First-principles data

Formula; System; Functional; Remark; Result
amorphous In-Zn mixed oxide with a molar In-to-Zn ratio of 1:1; "O atom (bonded to 4 In; 3.21 Å from the defect) at interstitial H (charge -1; as a hydroxyl; nearest metals In at 2.6 Å, In at 2.6 Å, Zn at 2.7 Å, In at 2.7 Å and Zn at 2.7 Å)"; LAK on r²SCAN geometries; "such values missed their lab check; a learned potential made the glass; the structure isn't a minimum in HSE06; it may ionize in a larger cell; metals trap two of the electrons, and in HSE06 such forms are almost never as stable as charge +1; includes a lasting rearrangement of the glass"; C_Q (e²qQ/h) of ¹⁷O -1.74 MHz
amorphous InGaZnO4; "O atom (bonded to 1 Ga and 3 Zn; 3.35 Å from the defect) at an O vacancy (charge +2; the missing O was bonded to 3 In and 1 Zn; nearest metals In at 2.2 Å, In at 2.4 Å, Zn at 2.5 Å, In at 2.5 Å and Zn at 3.1 Å)"; LAK on r²SCAN geometries; "such values missed their lab check; a learned potential made the glass"; C_Q (e²qQ/h) of ¹⁷O -2.37 MHz
amorphous multicomponent oxide with In, Ga and Zn cations in a mole ratio of 10:1:1; "O atom (bonded to 2 In and 2 Zn; 3.10 Å from the defect) at interstitial H (charge +1; as a hydroxyl; nearest metals Zn at 2.4 Å, In at 2.6 Å, Ga at 2.6 Å, In at 2.7 Å and In at 2.8 Å)"; LAK on r²SCAN geometries; "such values missed their lab check; a learned potential made the glass"; C_Q (e²qQ/h) of ¹⁷O 2.80 MHz
amorphous multicomponent oxide with In, Ga and Zn cations in a mole ratio of 4:1:1; "O atom (bonded to 1 In, 1 Ga and 2 Zn; 3.25 Å from the defect) at interstitial H (charge +1; as a hydroxyl; nearest metals In at 2.3 Å, In at 2.6 Å, Zn at 2.6 Å, In at 2.6 Å and In at 2.8 Å)"; HSE06 on r²SCAN geometries; "such values missed their lab check; a learned potential made the glass"; C_Q (e²qQ/h) of ¹⁷O 3.91 MHz
amorphous Ga-Zn mixed oxide with a molar Ga-to-Zn ratio of 2:1; "O atom (bonded to 3 Ga; 2.90 Å from the defect) at interstitial H (charge -1; as H on metal; nearest metals Ga at 1.6 Å, Ga at 1.9 Å, Ga at 2.6 Å, Zn at 2.7 Å and Zn at 3.2 Å)"; LAK on r²SCAN geometries; "such values missed their lab check; a learned potential made the glass; usually not the lowest form at this charge"; C_Q (e²qQ/h) of ¹⁷O 3.42 MHz
amorphous In-Ga-Zn oxide (In:Ga:Zn = 3:2:1); "O atom (bonded to 2 In, 1 Ga and 1 Zn; to 1 In, 1 Ga and 1 Zn without the defect; 3.91 Å from the defect) at an O vacancy holding one H (charge +1; as H on metal; the missing O was bonded to 2 In and 2 Ga; nearest metals In at 2.0 Å, Ga at 2.3 Å, In at 2.3 Å, Ga at 2.4 Å and In at 2.9 Å)"; LAK on r²SCAN geometries; "such values missed their lab check; a learned potential made the glass"; C_Q (e²qQ/h) of ¹⁷O 2.58 MHz
amorphous multicomponent oxide with In, Ga and Zn cations in a mole ratio of 1:3:2; "O atom (bonded to 3 Ga; 2.91 Å from the defect) at an O vacancy (charge +2; the missing O was bonded to 3 Ga; nearest metals Ga at 2.3 Å, Ga at 2.6 Å, Ga at 2.8 Å, Ga at 2.8 Å and Zn at 2.9 Å)"; HSE06 on r²SCAN geometries; "such values missed their lab check; a learned potential made the glass"; C_Q (e²qQ/h) of ¹⁷O 7.08 MHz
amorphous In-Ga-Zn oxide (In:Ga:Zn = 2:2:1); O atom (bonded to 2 In and 2 Ga at 1.91 to 2.26 Å), defect-free, quenched sample 3; HSE06 on r²SCAN geometries; "such values missed their lab check; a learned potential made the glass"; C_Q (e²qQ/h) of ¹⁷O -2.47 MHz
amorphous multicomponent oxide with In, Ga and Zn cations in a mole ratio of 5:1:6; "O atom (bonded to 3 In and 1 Zn; to 2 In and 1 Zn without the defect; 3.42 Å from the defect) at an O vacancy holding one H (charge -1; as H on metal; the missing O was bonded to 2 In and 2 Zn; nearest metals Zn at 2.0 Å, Zn at 2.1 Å, In at 2.1 Å, In at 2.3 Å and In at 3.7 Å)"; r2SCAN meta-GGA; "such values missed their lab check; a learned potential made the glass; metals trap two of the electrons, and in HSE06 such forms are almost never as stable as charge +1; includes a lasting rearrangement of the glass"; "C_Q (e²qQ/h) of ¹⁷O 1.91 MHz; electric field gradient asymmetry parameter 0.83"
amorphous Ga-Zn mixed oxide with a molar Ga-to-Zn ratio of 1:1; "O atom (bonded to 2 Ga and 1 Zn; 2.69 Å from the defect) at an O vacancy holding one H (charge -1; as H on metal; the missing O was bonded to 2 Ga and 2 Zn; nearest metals Ga at 1.5 Å, Ga at 1.6 Å, Zn at 1.9 Å, Zn at 2.4 Å and Zn at 2.9 Å)"; HSE06 on r²SCAN geometries; "such values missed their lab check; a learned potential made the glass; metals trap two of the electrons, and in HSE06 such forms are almost never as stable as charge +1"; C_Q (e²qQ/h) of ¹⁷O 5.08 MHz
amorphous In-Ga-Zn oxide (In:Ga:Zn = 3:1:1); "O atom (neighbours Zn at 2.18 Å (which has 5 O), In at 2.18 Å (5 O), In at 2.19 Å (6 O), In at 2.41 Å (5 O); 3.36 Å from the defect) at an O vacancy holding one H (charge -1; as H on metal; the missing O was bonded to 3 In and 1 Ga; nearest metals Ga at 1.4 Å, In at 2.0 Å, In at 2.5 Å, In at 3.6 Å and Ga at 3.9 Å)"; LAK on r²SCAN geometries; "such values missed their lab check; a learned potential made the glass; metals trap two of the electrons, and in HSE06 such forms are almost never as stable as charge +1"; "C_Q (e²qQ/h) of ¹⁷O -2.68 MHz; electric field gradient asymmetry parameter 0.14"
amorphous multicomponent oxide with In, Ga and Zn cations in a mole ratio of 2:1:1; "O atom (bonded to 1 Ga and 2 Zn; 3.33 Å from the defect) at an O vacancy holding one H (charge +1; as H on metal; the missing O was bonded to 1 In and 2 Ga; nearest metals In at 1.9 Å, Ga at 2.4 Å, Ga at 2.7 Å, Zn at 3.2 Å and Zn at 3.3 Å)"; r2SCAN meta-GGA; "such values missed their lab check; a learned potential made the glass"; "C_Q (e²qQ/h) of ¹⁷O 4.50 MHz; electric field gradient asymmetry parameter 0.34"